1. Ge$_5$Si$_3$C$_2$ (R3m, No. 160), (11$\bar{2}$0) surface, film 7.2 angstroms in thickness: MACE-MPA-0 (machine-learned potential) surface energy 0.6 J/m²
2. PtSeTe (P$\bar{3}$m1, No. 164), (11$\bar{2}$0) surface, film 5.9 angstroms in thickness: PET-OMAD-S (machine-learned potential) surface energy 0.8 J/m²
3. RhPbBi (Ima2, No. 46), (010) surface, film 13.4 angstroms in thickness: rev-vdW-DF2 (remark: doubtful: it includes the strain energy of another functional's geometry) surface energy 0.6 J/m²
4. MgCd$_3$ZnTe$_5$ (R3m, No. 160), (11$\bar{2}$0) surface, film 6.8 angstroms in thickness: LAK (remark: doubtful: it includes the strain energy of another functional's geometry) surface energy 0.3 J/m²
5. FeNiB$_2$ (Pmn2$_1$, No. 31), (100) surface, film 7.7 angstroms in thickness: PET-OMat-S (machine-learned potential) surface energy 2.8 J/m²
6. α-wolfram, (110) surface, film 20.1 angstroms in thickness: vdW-DF-cx (remark: doubtful: it includes the strain energy of another functional's geometry) surface energy 3.8 J/m² [lab value: W (Im-3m): mean surface energy = 2.8 J/m² (solid-vapor surface)]
7. Ga$_2$Al$_3$As$_5$ (R3m, No. 160), (11$\bar{2}$0) surface, film 4.1 angstroms in thickness: PET-MAD-S 1.6+D3(BJ) (machine-learned potential) surface energy 0.8 J/m²
8. hafnium titanate (Pc, No. 7), (010) surface, film 5.0 angstroms in thickness: PBE surface energy 0.7 J/m²
9. Ga$_3$PAs$_2$ (Imm2, No. 44), (010) surface, film 12.0 angstroms in thickness: LDA (remark: doubtful: it includes the strain energy of another functional's geometry) surface energy 0.8 J/m²
10. Ga$_2$CS (R3m, No. 160), (11$\bar{2}$0) surface, film 8.8 angstroms in thickness: PET-MAD-S 1.6 (machine-learned potential) surface energy 1.1 J/m²
11. VFe2Co (P4/mmm), (110) surface, 6.1 Å film: PBEsol (remark: doubtful) surface energy 2.7 J/m²
12. MgAg$_2$ (C2/m, No. 12), (110) surface, film 5.9 angstroms in thickness: LDA (remark: doubtful: it includes the strain energy of another functional's geometry) surface energy 1.1 J/m²
13. ScInN$_2$ (P3m1, No. 156), (11$\bar{2}$0) surface, film 7.1 angstroms in thickness: PBEsol surface energy 1.5 J/m²
14. TaW$_3$ (Cmmm, No. 65), (010) surface, film 4.5 angstroms in thickness: PBEsol surface energy 3.3 J/m²
15. C49 titanium disilicide (Cmcm, No. 63), (001) surface, film 8.8 angstroms in thickness: PET-MAD-S 1.6 (machine-learned potential) surface energy 1.9 J/m²
16. tantalum(V) oxide (Cmmm, No. 65), (010) surface, film 13.1 angstroms in thickness: r2SCAN (remark: doubtful: it includes the strain energy of another functional's geometry) surface energy 0.8 J/m²